Calculated properties

compound, space group, system, functional, remark, result
oxygen in-diffusion at the stepped Rh(211) surface, -, "O overlayer of areal density 9.9 nm⁻² (7 atoms per cell), most weakly held atom penetrating from its optimal site on the surface to its optimal site no more than 2.15 Å beneath it, remainder left adsorbed", RPBE + harmonic transition-state theory on rescaled rev-vdW-DF2 geometries and vibrations, "not checked against measurements; rough, as the saddle is mainly a motion of other atoms; the saddle leads to a state with another adatom moved", log10 of the rate constant in s⁻¹ (200 °C) -1.8; log10 of the rate constant in s⁻¹ (300 °C) 0.8; log10 of the rate constant in s⁻¹ (400 °C) 2.7
(111) surface of iridium with 25% of its fcc hollows occupied by oxygen in a 2×2 superstructure, -, "C atom (bonded to 3 H and C; one of 3 alike) of intact adsorbed dicobalt hexacarbonyl tert-butylacetylene, surface coverage 0.98 nm⁻²", RPBE ΔSCF on r²SCAN+rVV10 geometries, "not checked against measurements; at best metastable, as a reacted form is lower", "core-level C 1s binding-energy shift (relative to C bonded to 3 H and C in gaseous CCTBA, after adding the adsorbate-free surface's work function) -1.16 eV"
Mo, Im-3m, "randomly placed Sn atoms on Mo sites, 3.0 per 100 lattice sites", r²SCAN on PBEsol geometries, -, rough share of the projected density of states at the Fermi level (on Mo) 99 %; rough share of the projected density of states at the Fermi level (on Sn) 1 %
the gas-phase reaction WCl5 + Si(OH)(OSiH3)3 → W(OH)Cl4 + SiCl(OSiH3)3, -, second reactant: a molecular model of a lone silanol; surface modeled: silica, ωB97M-V//ωB97X-D3(BJ), not checked against measurements; strong spin-orbit coupling is left out, Gibbs energy of reaction at 100 °C and 1 bar -8.2 kJ/mol; Gibbs energy of reaction at 200 °C and 1 bar -9.0 kJ/mol; Gibbs energy of reaction at 300 °C and 1 bar -9.8 kJ/mol; Gibbs energy of reaction at 400 °C and 1 bar -10.6 kJ/mol
the reaction cyclo[C(O)CCH2CH2CHCCH2CH2]* → cyclo[C(O)CCHCH2CHCCH2CH2]* + H* on Pt(111), -, -, RPBE//rev-vdW-DF2, not checked against measurements, reaction energy (each species adsorbed separately) -0.36 eV
Cu(dmap)2(ads) → Cu(CH₃N(CH₃)CH₂CH(CH₂)O)(dmap)(ads) + H(ads) on θ-CuAl₂(001) with Al termination and 2.7 CH₃CH(CH₂)CH₃/nm² preadsorbed, -, "1.83 nm² cell, dmap: 1-dimethylamino-2-propoxide", optB88-vdW//rev-vdW-DF2, "the same calculation in rev-vdW-DF2 missed its lab check on clean surfaces' barriers; the surface itself rearranges; the layer rearranges into a higher form than its reference, and a lower one may exist; the search may have missed a lower arrangement of the layer; any barrier to entering the layer is left out", energy of the transition state relative to the gas-phase reactant -2.71 eV
"hydroxylated α-cristobalite SiO₂(101) (single silanols, 4.9 OH/nm²)", -, "reaction Sn-O-H* + AlMe3 → Sn-O-AlMe2* + CH4 (next cycle's ligand exchange; following O-H* + SnCl4 → O-SnCl3* + HCl and then O-SnCl3* + H2O → O-SnCl2(OH)* + HCl and then O-SnCl2(OH)* + H2O → O-SnCl(OH)2* + HCl and then O-SnCl(OH)2* + H2O → O-Sn(OH)3* + HCl; the grafted Sn is bonded to one O and one OH of the surface), simulation cell of area 1.63 nm²", rev-vdW-DF2//r²SCAN+rVV10, not checked against measurements; the starting surface has a lower form, "adsorption energy before reaction (negative if bound) -1.22 eV; reaction energy (from the separated reactants to the separated products) -2.40 eV; reaction energy (from the separated reactants to the separated products, at the best site found) -2.45 eV; reaction energy (from the separated reactants to the adsorbed products, before desorption) -2.60 eV; desorption energy of the gaseous product 0.20 eV"
one tin atom incorporated on the silicon sublattice in the outermost plane of the silicon-terminated (021) face of ZrSi₂, -, c < a < b setting, BEEF-vdW on rescaled rev-vdW-DF2 geometries, the same calculation in rev-vdW-DF2 missed its lab check on pure metals, "substitution energy (Sn taken from solid α-Sn, Si returned to solid Si) -0.23 eV; segregation energy (from the like site 5.6 Å deep, negative if this site is favored) -1.71 eV"
glassy ZrF₄, -, "ligand transfer F* + SiCl2(CH3)2 → Cl* + SiFCl(CH3)2, which hands Cl to a top Zr atom (originally bonded to 6 F), cell area 1.39 nm²", RPBE//r²SCAN+rVV10, r2SCAN+rVV10 missed its lab check on barriers; one site of one small amorphous model, "activation barrier (from the adsorbed state) 0.57 eV; transition-state energy (relative to the separated reactants) 1.05 eV; reverse barrier (from the adsorbed products) 0.69 eV; overall barrier (largest rise from any state to a later one, desorption included) 1.05 eV"
4H-SiC, -, "defect pair of a Mg-on-Si substitution and a B-on-C substitution (Mg_Si–B_C), 4H polytype, charge 0, spin 1/2, on the hexagonal site of Si and the quasi-cubic site of C, about C1 symmetry, nucleus: Si with 4 C at 1.86 to 1.89 Å, 1.86 Å from the atom with the most spin, the higher in isotropic coupling's size of 2 such", r²SCAN on HSE06 geometries, this charge is never the stable one; the isotropic part lacks core polarization, isotropic ²⁹Si hyperfine coupling a 23.8 MHz; axial ²⁹Si hyperfine coupling b (A∥ = a + 2b) -0.88 MHz
"thermal ALD of NiSi on Ni/Si-terminated NiSi(010) (axes b < a < c) from Ni(tmeda)Cl2, then SiCl4, then H2", -, "doses: 10 Pa for 2 s then 100 Pa for 10 s then 100 Pa for 10 s, with 5 s purges, tmeda: tetramethylethylenediamine", a mean-field microkinetic model on rev-vdW-DF2 (worse than guessing on published processes), "this model missed its lab check; growth from the precursor alone may be false; the model has no sink for the precursor's carbon, so any that stays limits growth; saturation is unsure, as dense layers rebuild the surface; self-limited growth, off the film's composition", net Ni growth per cycle (300 °C) 0.50 atoms/nm²; net Si growth per cycle (300 °C) 0.049 atoms/nm²; net Ni growth per cycle (400 °C) 2.7 atoms/nm²; net Si growth per cycle (400 °C) 0.084 atoms/nm²
hexagonal La₂O₃(0001) hydroxylated to 10.0 OH groups/nm², -, "Al atom (in C3H8AlO2; bonded to 2 O, and to 2 O of the surface) of the adsorbed product of the step O-AlMe(OiPr)* + H2O → O-Al(OH)(OiPr)* + CH4 (earlier: AlMe2(OiPr) monomer binds at O-H and loses Me as CH4), surface coverage 0.83 nm⁻²", r²SCAN on r²SCAN+rVV10 geometries, "one of several forms of this termination; the surface is metastable, as it has a lower form; the product may have lower forms", Bader charge of Al (ground state) 2.47 e